crystal & space group & case & method & remark & result \\
\hline
monoclinic Pd6PbSb & Cm & - & MACE-MPA-0 (machine-learned potential) & - & volume 17.2 Å³ per atom \\
cubic KVN2 & Fd-3m & constrained to the RbVN2 lattice & DFT (PBEsol) & - & calculated smallest direct gap 0.584 eV \\
rhombohedral Tl4MnSnF12 & R-3m & ε_biax = -1% in the (0001) plane & DFT (PBEsol) & - & volume 17.0 Å³ per atom \\
GaAlBP3 & Imm2 & on the lattice of InAlBP3 & rSCAN & - & hole mass (harmonic mean over directions) 0.274 m_e \\
orthorhombic Ba4Ni & Fdd2 & ε_biax = +1% in the (001) plane & PET-OMat-S (machine-learned potential) & - & energy relative to the unstrained cell 1.094 meV/atom; mean in-plane stress, positive in tension 0.208 GPa \\
Li2TiI6 & P-31m & - & DFT-LDA & doubtful: it includes the strain energy of another functional's geometry & formation energy -1.30 eV per atom \\
rhombohedral CaSiF6 & R-3 & - & SCAN & doubtful & hole mass (harmonic mean over directions) 8.715 m_e \\
rhombohedral Pb3Zn2Se2Te3 & R3m & - & HSE06 hybrid DFT & - & calculated smallest direct gap 1.213 eV \\